compound, system, method, result
intermediate in the aqueous cleavage of the Si-H bond of SiH2(NH2)-H (a cluster model of hydrogen-rich nitride or polysilazane) by water, "3 further explicit waters, in pure water, associative path; at this point: adduct", ωB97M-V/SMD//B3LYP-D4, Si-H WBO (bond to leaving group) 0.91; intrinsic atomic orbital (IAO) charge on the Si center 0.98 e; partial charge on the leaving hydrogen from intrinsic atomic orbital analysis -0.20 e; Si-O WBO (newly formed bond) 0.54
"intermediate in the aqueous oxidation of the Si-H bond of Si-H at a corner of a ten-atom cage cut from silicon and capped with H, as on a (111) face (a cluster model of silicon) by ClO⁻", "3 further explicit waters, etchant at 1 mol/L, multistep oxidation; at this point: adduct", ωB97M-V/SMD//B3LYP-D4, Si-H WBO (bond to leaving group) 0.89; intrinsic atomic orbital (IAO) charge on the Si center 0.36 e; partial charge on the leaving hydrogen from intrinsic atomic orbital analysis -0.14 e; Si-O WBO (newly formed bond) 0.35
intermediate in the aqueous cleavage of the Si-H bond of Si(GeH3)3-H (a cluster model of SiGe) by OH⁻ with N(CH3)4⁺, "3 further explicit waters, etchant at 1 mol/L, its parts already together, associative path; at this point: adduct", ωB97M-V/SMD//B3LYP-D4, Si-H WBO (bond to leaving group) 0.91; intrinsic atomic orbital (IAO) charge on the Si center 0.58 e; partial charge on the leaving hydrogen from intrinsic atomic orbital analysis -0.14 e; Si-O WBO (newly formed bond) 0.51
second transition state in the aqueous oxidation of the Si-H bond of Si(OH)3-H by H2SO5, "3 further explicit waters, etchant at 1 mol/L, its parts already together, multistep oxidation; at this point: H-O forms, Si-H breaks, O-O breaks and 2 H transfers", ωB97M-V/SMD//B3LYP-D4, Si-H WBO (bond to leaving group) 0.56; intrinsic atomic orbital (IAO) charge on the Si center 1.72 e; partial charge on the leaving hydrogen from intrinsic atomic orbital analysis -0.16 e
second transition state in the aqueous cleavage of the Si-H bond of Si(SiH3)3-H (a cluster model of silicon) by HF, "2 further explicit waters, etchant at 1 mol/L, associative path; at this point: Si-H breaks and 2 H transfers", ωB97M-V/SMD//B3LYP-D4, Si-H WBO (bond to leaving group) 0.39; intrinsic atomic orbital (IAO) charge on the Si center 0.52 e; partial charge on the leaving hydrogen from intrinsic atomic orbital analysis -0.28 e